Calculated properties

r²SCAN+rVV10 run on monoclinic Rb2ZrTe3 (P21/c, No. 14) finished: magnetic moment per atom = 0.00 μB/atom
r²SCAN+rVV10 run on orthorhombic Nd4CS2 (Cmmm, No. 65) (remark: 4f moments left out; the magnetic order is undecided) finished: magnetic moment per atom = 0.09 μB/atom
HSEsol run on orthorhombic BaAg2GeTe4 (I222, No. 23) finished: magnetic moment per atom = 0.00 μB/atom
r2SCAN run on orthorhombic Zr5Al (Cmmm, No. 65) finished: magnetic moment per atom = 0.00 μB/atom
r2SCAN run on orthorhombic Ba2AuIn5 (Cmcm, No. 63) finished: magnetic moment per atom = 0.00 μB/atom
PBEsol run on orthorhombic Cr3B4 (Immm, No. 71) finished: magnetic moment per atom = 0.00 μB/atom
rev-vdW-DF2 run on orthorhombic ZrSBr (Pmmn, No. 59) finished: magnetic moment per atom = 0.00 μB/atom
r²SCAN+rVV10 run on BaSrMgAs2 (Cmc21) finished: magnetic moment per atom = 0.00 μB/atom
r²SCAN+rVV10 run on tetragonal Pb9TiO11 (P4, No. 75) finished: magnetic moment per atom = 0.00 μB/atom
r²SCAN+rVV10 run on orthorhombic Ti3ON (Imm2, No. 44) finished: magnetic moment per atom = 0.00 μB/atom
r2SCAN run on orthorhombic Ti8CN3 (Cmmm, No. 65) finished: magnetic moment per atom = 0.00 μB/atom
HSEsol run on orthorhombic AsClF2 (Ama2, No. 40) finished: magnetic moment per atom = 0.00 μB/atom
r2SCAN run on Zr5Pb3Sn (P63/mcm) finished: magnetic moment per atom = 0.00 μB/atom
r2SCAN run on hexagonal NdPt2B (P6222, No. 180) (remark: 4f moments left out) finished: magnetic moment per atom = 0.00 μB/atom
r2SCAN run on tetragonal AgInSnS4 (P4122, No. 91) finished: magnetic moment per atom = 0.00 μB/atom
r²SCAN+U run on rhombohedral Cr2Sb2O11 (R32, No. 155) finished: magnetic moment per atom = 0.00 μB/atom
r2SCAN run on MgFe6Ge6 (P6/mmm) finished: magnetic moment per atom = 0.00 μB/atom
HSE06 run on monoclinic ZrTeSe (P21/m, No. 11) finished: magnetic moment per atom = 0.00 μB/atom
r2SCAN run on monoclinic RbCuHfTe3 (P21/m, No. 11) finished: magnetic moment per atom = 0.00 μB/atom
HSE06 run on tetragonal KSrLaWO6 (P42/nnm, No. 134) finished: magnetic moment per atom = 0.00 μB/atom
r2SCAN run on tetragonal BaLa2Sc2O7 (P42/mnm, No. 136) finished: magnetic moment per atom = 0.00 μB/atom
HSE06 run on NdAl3(BO3)4 (R32) (remark: 4f moments left out) finished: magnetic moment per atom = 0.00 μB/atom
r²SCAN+rVV10 run on graphite (carbon) (P63/mmc, No. 194) finished: magnetic moment per atom = 0.00 μB/atom
r²SCAN+rVV10 run on rhombohedral RbBS2 (R-3c, No. 167) finished: magnetic moment per atom = 0.00 μB/atom
r²SCAN+rVV10 run on diindium pentatelluride(I) finished: magnetic moment per atom = 0.00 μB/atom
r²SCAN+rVV10 run on orthorhombic CuGaSnS4 (Imma, No. 74) finished: magnetic moment per atom = 0.00 μB/atom
r2SCAN run on orthorhombic MgAlON (Pca21, No. 29) finished: magnetic moment per atom = 0.00 μB/atom
r²SCANh run on sanmartinite (zinc tungsten oxide) finished: magnetic moment per atom = 0.00 μB/atom
r2SCAN run on BiInTe2 (R-3m) finished: magnetic moment per atom = 0.00 μB/atom
r2SCAN run on monoclinic La2BC (C2/m, No. 12) finished: magnetic moment per atom = 0.00 μB/atom
r2SCAN run on Mg2Co3AlS8 (R-3m) finished: magnetic moment per atom = 0.00 μB/atom
r²SCAN+rVV10 run on monoclinic Sr2LuBiO6 (P21/c, No. 14) finished: magnetic moment per atom = 0.00 μB/atom